First-principles data

* Ba2Ni2ClF7 in P21/m: r2SCAN+U electron DOS effective mass 7.7 m₀, N_C (300 K) 5.3e+20 per cm³, energy separation to the next conduction band of the same spin 0.00 eV, separation between the spin-up and spin-down conduction band minima 0.05 eV, m_h 6.1 m₀, m_dh* 6.1 m₀
* LaIBrF in R3m, rhombohedral: r2SCAN+rVV10 electron DOS effective mass 6.8 m₀, N_C (300 K) 4.4e+20 per cm³, energy of the next conduction band above the lowest one 0.20 eV, m_h 1.5 m₀, m_dh* 3.3 m₀, N_V (300 K) 1.5e+20 per cm³
* UBa2Rb3S6 in C2/m, monoclinic: r2SCAN+rVV10 electron DOS effective mass 5.5 m₀, N_C (300 K) 3.3e+20 per cm³, energy separation to the next conduction band of the same spin 0.00 eV, separation between the spin-up and spin-down conduction band minima 0.48 eV, m_dh* 19 m₀, N_V (300 K) 2.2e+21 per cm³
* alpha-CsHF2 in I4/mcm, tetragonal: DFT (r2SCAN) electron DOS effective mass 0.53 m₀, N_C (300 K) 9.6e+18 per cm³, energy of the next conduction band above the lowest one 1.33 eV, m_h 5.2 m₀, m_dh* 4.6 m₀, N_V (300 K) 2.5e+20 per cm³
* Ba7ZrB6O18 in R-3, rhombohedral: DFT (r2SCAN) electron DOS effective mass 2.8 m₀, N_C (300 K) 1.2e+20 per cm³, energy of the next conduction band above the lowest one 0.03 eV, m_h 7.3 m₀, m_dh* 14 m₀, N_V (300 K) 1.3e+21 per cm³
* C13H14Cl2N2O2RuS in P-1: r2SCAN+rVV10 electron DOS effective mass 9.8 m₀, N_C (300 K) 7.7e+20 per cm³, energy of the next conduction band above the lowest one 0.01 eV, m_dh* 18 m₀, N_V (300 K) 2e+21 per cm³, energy separation ΔE to the next valence band 0.00 eV
* AuPm3O6 in P-1, triclinic: DFT (r2SCAN) electron DOS effective mass 3.8 m₀, N_C (300 K) 1.8e+20 per cm³, energy of the next conduction band above the lowest one 2.75 eV, m_h 2.0 m₀, m_dh* 2.8 m₀, N_V (300 K) 1.2e+20 per cm³
* Cm(OH)2Cl in P2_1/m, monoclinic: DFT (r2SCAN) electron DOS effective mass 30 m₀, N_C (300 K) 4.1e+21 per cm³, energy separation to the next conduction band of the same spin 0.00 eV, m_h 11 m₀, m_dh* 10 m₀, N_V (300 K) 7.9e+20 per cm³
* PH4At in P4/nmm, tetragonal: r2SCAN+rVV10 electron DOS effective mass 1.0 m₀, N_C (300 K) 2.5e+19 per cm³, energy of the next conduction band above the lowest one 0.00 eV, m_h 1.5 m₀, m_dh* 2.7 m₀, N_V (300 K) 1.1e+20 per cm³
* ZnSmFrSe3 in Cmcm, orthorhombic: r2SCAN+rVV10 electron DOS effective mass 0.53 m₀, N_C (300 K) 9.6e+18 per cm³, energy of the next conduction band above the lowest one 0.34 eV, m_h 0.73 m₀, m_dh* 1.3 m₀, N_V (300 K) 3.8e+19 per cm³
* Mg2SrF6 in P-31m, trigonal: DFT (r2SCAN) electron DOS effective mass 0.55 m₀, N_C (300 K) 1e+19 per cm³, energy of the next conduction band above the lowest one 2.50 eV, m_h 11 m₀, m_dh* 24 m₀, N_V (300 K) 3e+21 per cm³
* C10H10Br4Cl2N2O2U in P-1: r2SCAN+rVV10 electron DOS effective mass 27 m₀, N_C (300 K) 3.6e+21 per cm³, energy of the next conduction band above the lowest one 0.13 eV, m_h 12 m₀, m_dh* 9.9 m₀, N_V (300 K) 7.8e+20 per cm³
* CoIn2SnO6 in R3: r2SCAN+U electron DOS effective mass 0.23 m₀, N_C (300 K) 2.8e+18 per cm³, energy separation to the next conduction band of the same spin 2.23 eV, m_h 5.8 m₀, m_dh* 5.8 m₀, N_V (300 K) 3.5e+20 per cm³
* Mn3OF8 in Cc, monoclinic: r2SCAN+U electron DOS effective mass 3.6 m₀, N_C (300 K) 1.7e+20 per cm³, energy separation to the next conduction band of the same spin 0.00 eV, separation between the spin-up and spin-down conduction band minima 1.83 eV, m_h 5.7 m₀, m_dh* 4.5 m₀
* BiRb2Cs in Fm-3m, cubic: r2SCAN+rVV10 electron DOS effective mass 0.13 m₀, N_C (300 K) 1.2e+18 per cm³, energy of the next conduction band above the lowest one 1.09 eV, m_h 1.0 m₀, m_dh* 5.2 m₀, N_V (300 K) 3e+20 per cm³
* NpPdHg2O6 in C2/m, monoclinic: DFT (r2SCAN) electron DOS effective mass 4.3 m₀, N_C (300 K) 2.2e+20 per cm³, energy separation to the next conduction band of the same spin 0.31 eV, m_h 2.5 m₀, m_dh* 6.5 m₀, N_V (300 K) 4.2e+20 per cm³